Task: estimate the HSE06+D3 result for SrLu2S4 (Pnma).
Answer: theoretical bandgap 2.55 eV

Task: estimate the Meep, on r2SCAN result for ErMgTl (P-62m).
Answer: WGP extinction ratio at 365 nm 27.2 dB and transmission of the wire grid at 365 nm 68 %

Q: What does DFT-r2SCAN give for the (110) surface plane of antiperovskite Er3InN?
A: The work function φ is 2.81 eV.

Q: What does r2SCAN+U give for InCrF6 (R-3) (remark: the magnetic order is undecided)?
A: The largest site-resolved magnetic moment is 2.42 μB, the spontaneous magnetization is 0.33 T and the magnetic energy difference ΔE = E_other − E_FM (lowest-energy other order) is 0.0 meV per magnetic atom.

Task: estimate the DFT-r2SCAN result for Sr4Ta2O9 (P-3c1).
Answer: r2SCAN-BTE phonon thermal conductivity at 300 K, maximised over all directions 2.07 W/(m K)

Q: What does DFT-r2SCAN give for the (105) surface of HfTi2N3 (Immm)?
A: The surface energy is 1.86 J/m^2.

Q: What does PBE0 give for Sr2Hf3O8 (C2/m)?
A: The theoretical bandgap is 6.70 eV.

Q: What does DFT-HSE06 give for YAlN2 (Pna21)?
A: The magnetization M is 0.00 Bohr magnetons per atom.

Q: What does DFT-r2SCAN give for scheelite-type BaMoO4 (I41/a)?
A: The ΔE_f is -2.76 eV per atom.
Experiment gives it a formation enthalpy of -373.8 kcal/mol (298 K).

Q: What does Boltzmann equation in r2SCAN, with Li's mass set to 63.5 give for chalcopyrite LiInSe2 (I-42d) (temperature: 300, mass of: Li, mass: 63.5)?
A: The Tr(κ_ph)/3 at T = 300 K from the phonon Boltzmann equation at the r2SCAN level, with one atomic species assigned a different mass is 4.83 W/(m K), the maximum directional κ_L at 300 K from the r2SCAN phonon Boltzmann transport equation with one element's mass modified is 5.85 W/(m K), the lattice thermal conductivity along the least conductive direction at 300 K (BTE, r2SCAN, one element's atomic mass modified) is 4.32 W/(m K), the κ_lat anisotropy ratio (max/min) at 300 K from the r2SCAN phonon BTE with mass substitution on a single element is 1.35, the r2SCAN BTE isotope-pure κ_ph at T = 300 K, averaged over directions, with one element assigned a different mass is 4.93 W/(m K) and the mean phonon Γ/ω at 300 K (r2SCAN BTE, atomic mass of one species altered) is 1.30 %.

Q: What does DFT-PBEsol give for CaPd2Au4 (I4/mmm)?
A: The magnetization M is 0.00 Bohr magnetons per atom.

Task: estimate the DFT-r2SCAN result for ScHfN2 (P63/mmc).
Answer: ΔE_f -2.05 eV per atom

Task: estimate the DFT-r2SCAN result for Pt3Au2 (R-3m).
Answer: v_F (rms) 5.10 10⁵ m/s, intraband plasma frequency for a-axis polarisation 7.19 eV, plasma frequency for light polarized along b 7.19 eV and plasma frequency for light polarized along c 5.84 eV

Q: What does AMSET without the carriers' screening of phonons (r2SCAN's bands fitted to HSE06's, with spin-orbit coupling) give for BaCaSn (Pnma)?
A: The relative contribution of polar optical phonons to hole scattering in the pure crystal at 900 K is 90 %, the AMSET p-type PF_best/PF_worst at 900 K and the optimal doping for the best axis is 5.7, the AMSET best-axis power factor S²σ at optimal hole doping at 900 K is 10.4 μW/(cm K²), the p-type conductivity at p = 10¹⁹ cm⁻³ and 900 K (AMSET) is 10 S/cm and the hole drift mobility μ computed using AMSET at a carrier density of 10¹⁹ cm⁻³ and 900 K is 4 cm² V⁻¹ s⁻¹.

Q: What does DFT-r2SCAN give for the (111) surface of MgPd2Sb (Fm-3m)?
A: The surface energy is 0.97 J/m^2.

Q: What does DFT-HSE06 give for ordered Mg0.5Hg0.5SiP2 (I-4)?
A: The theoretical direct gap E_g^dir is 2.21 eV.

Task: estimate the r2SCAN+rVV10 result for the (101) surface plane of AgCu2SbTe4 (I-42m).
Answer: surface energy 0.45 J/m^2

Task: estimate the r2SCANh result for SrNb2O4 (Pbcm).
Answer: theoretical bandgap 1.86 eV

Task: estimate the DFT-r2SCAN result for Nb4Ru (R-3m).
Answer: modulus of elasticity in shear 75 GPa and elastic modulus (E) 201 GPa

Q: What does DFT-r2SCAN give for luberoite (Pt5Se4)?
A: The v_F (rms) is 4.84 10⁵ m/s, the intraband plasma frequency for a-axis polarisation is 3.48 eV, the plasma frequency for light polarized along b is 3.40 eV and the plasma frequency for light polarized along c is 2.81 eV.

Task: estimate the DFT-PBEsol result for the (20-23) surface of Cu2HfGa (P63/mmc).
Answer: surface energy 2.11 J/m^2

Q: What does DFT-r2SCAN give for L21 LaCu2In?
A: The crystal density is 7.86 g/cm³, the signed distance to the hull of all other phases (positive above) is 68 meV per atom, the cohesive energy is 3.82 eV per atom and the electronic density of states at the Fermi level N(E_F) is 0.35 per eV per atom.

Task: estimate the r2SCAN, from the Fermi surface result for TaZnAl (Amm2).
Answer: average plasma frequency 2.82 eV

Q: What does G₀W₀@r2SCAN give for K3Ag2 (C2/c)?
A: The inelastic lifetime τ of 2 eV electrons in the G0W0 approximation is 2.3 fs, the inelastic mean free path of electrons at 2 eV from one-shot GW is 0.9 nm, the inelastic mean free path of electrons at 5 eV from one-shot GW is 0.296 nm, the G0W0 hole lifetime at 2 eV is 2.3 fs and the hole λ_inel (2 eV, G₀W₀) is 0.9 nm.